Calculated properties

formula, symmetry, system, functional, remark, distance between Ag and its nearest neighbor Te in the -1 charge state [Å]
ZnTe, F-43m, interstitial Ag, DD-RSH-CAM, the guest may have taken a host atom's site, 2.65